{"formula": "Ba2RuAgN", "sg": "P4/mmm", "xc": "r²SCAN+rVV10", "per-atom electron population of the occupied Ba(5p) states": 6.0, "Ba 5p-band center vs. E_F (occupied states) [eV]": -13.52, "per-atom electron population of the occupied Ru(4d) states": 7.2, "Ru 4d-band center vs. E_F (occupied states) [eV]": -1.74, "per-atom electron population of the occupied Ag(4d) states": 9.9, "Ag 4d-band center vs. E_F (occupied states) [eV]": -4.86}
{"formula": "CH6N6O", "sg": "P21/c", "xc": "r²SCAN+rVV10", "per-atom electron population of the occupied C(2p) states": 1.9, "band center ε_2p − E_VBM of occupied C states [eV]": -6.46, "per-atom electron population of the occupied H(1s) states": 0.5, "band center ε_1s − E_VBM of occupied H states [eV]": -7.56, "per-atom electron population of the occupied O(2p) states": 4.8, "band center ε_2p − E_VBM of occupied O states [eV]": -3.12}
{"formula": "La10Sb3Se7", "sg": "C2/m", "xc": "r²SCAN+rVV10", "per-atom electron population of the occupied La(5d) states": 2.1, "per-atom electron population of the occupied La(4f) states": 0.2, "La 4f-band center vs. E_F (occupied states) [eV]": -2.19, "per-atom electron population of the occupied Sb(5s) states": 1.4, "Sb 5s-band center vs. E_F (occupied states) [eV]": -9.41, "per-atom electron population of the occupied Sb(5p) states": 3.6}
{"formula": "KLaNaO5Ta", "sg": "P4/nmm", "xc": "r2SCAN", "per-atom electron population of the occupied K(3p) states": 6.0, "band center ε_3p − E_VBM of occupied K states [eV]": -12.47, "per-atom electron population of the occupied La(5d) states": 1.1, "band center ε_5d − E_VBM of occupied La states [eV]": -2.32, "per-atom electron population of the occupied La(4f) states": 0.2, "band center ε_4f − E_VBM of occupied La states [eV]": -1.11}
{"formula": "AuP2", "sg": "C2/c", "xc": "r2SCAN", "per-atom electron population of the occupied Au(5d) states": 9.5, "Au 5d-band center vs. E_F (occupied states) [eV]": -5.53, "per-atom electron population of the occupied P(3p) states": 3.5, "P 3p-band center vs. E_F (occupied states) [eV]": -5.25}
{"formula": "CoGaLa4", "sg": "C2/c", "xc": "r2SCAN", "per-atom electron population of the occupied La(5d) states": 2.3, "La 5d-band center vs. E_F (occupied states) [eV]": -1.37, "per-atom electron population of the occupied La(4f) states": 0.2, "La 4f-band center vs. E_F (occupied states) [eV]": -1.09, "per-atom electron population of the occupied Co(3d) states": 7.9, "Co 3d-band center vs. E_F (occupied states) [eV]": -1.76}
{"formula": "Cs2O5Te2", "sg": "Pbca", "xc": "r2SCAN", "per-atom electron population of the occupied O(2p) states": 5.1, "band center ε_2p − E_VBM of occupied O states [eV]": -2.24}
{"formula": "Bi3Li2S6Tl", "sg": "C2/m", "xc": "r2SCAN", "per-atom electron population of the occupied Tl(6s) states": 1.9, "band center ε_6s − E_VBM of occupied Tl states [eV]": -4.51, "per-atom electron population of the occupied Tl(6p) states": 1.1, "per-atom electron population of the occupied Bi(6s) states": 1.9, "band center ε_6s − E_VBM of occupied Bi states [eV]": -10.46, "per-atom electron population of the occupied Bi(6p) states": 2.2}
{"formula": "Cr2O6SnSr", "sg": "R3", "xc": "r²SCAN+U", "per-atom electron population of the occupied O(2p) states": 5.1, "band center ε_2p − E_VBM of occupied O states [eV]": -3.20}
{"formula": "Li2Se4Tl2U", "sg": "C2/m", "xc": "r²SCAN+rVV10", "per-atom electron population of the occupied Tl(6s) states": 1.9, "band center ε_6s − E_VBM of occupied Tl states [eV]": -4.88, "per-atom electron population of the occupied Tl(6p) states": 1.0, "per-atom electron population of the occupied U(6d) states": 2.4, "per-atom electron population of the occupied U(5f) states": 2.9, "band center ε_5f − E_VBM of occupied U states [eV]": -0.85}
{"formula": "FeKS3V", "sg": "P21/m", "xc": "r2SCAN", "per-atom electron population of the occupied S(3p) states": 4.8, "band center ε_3p − E_VBM of occupied S states [eV]": -3.51}
{"formula": "KCeSiSe4", "sg": "P21", "xc": "r²SCAN+rVV10", "per-atom electron population of the occupied Se(4p) states": 4.6, "band center ε_4p − E_VBM of occupied Se states [eV]": -2.84}